First-principles data

At the r2SCAN+rVV10 level, a capacitor at V = 0 (film: wurtzite Al0.67Sc0.33N (0001), both electrodes: TiN (111) with Ti termination) (8 cation planes thick, ordered alloy with zigzag chains of the rarer cation, rock-salt TiN strained to fit the film, abrupt single-domain model, with Mo in place of the metal of the electrode's first plane at its top interface, polarized toward the top interface, at the interface that the polarization points toward) (remark: not checked against measurements; the electrode is strained by up to 5.6%) shows an interfacial Sc–Mo contact density (Sc in the film, Mo in the electrode) of 25.3 per nm², a d_min(Sc_film–Mo_electrode) of 2.79 Å, an average Sc–Mo contact length (Sc in the film, Mo in the electrode) of 3.65 Å, an interfacial Al–Mo contact density (Al in the film, Mo in the electrode) of 21.7 per nm², a d_min(Al_film–Mo_electrode) of 2.92 Å and an average Al–Mo contact length (Al in the film, Mo in the electrode) of 3.00 Å.
At the r2SCAN+rVV10 level, an MFM capacitor of wurtzite-structure Al0.67Sc0.33N (0001) on Mo(110) and under Al(111), with the electrodes shorted (8 cation planes thick, ordered alloy with zigzag chains of the rarer cation, bcc Mo and fcc Al strained to fit the film, abrupt single-domain model, polarized toward the top interface, at the interface that the polarization points away from) (remark: not checked against measurements) shows an interfacial Sc–Mo contact density (Sc in the film, Mo in the electrode) of 15.7 per nm², a d_min(Sc_film–Mo_electrode) of 2.74 Å and an average Sc–Mo contact length (Sc in the film, Mo in the electrode) of 3.28 Å.